Task: estimate the DFT (r2SCAN) result for Ba4TaV3O12 in Immm.
Answer: computed band gap including spin-orbit coupling 0.16 eV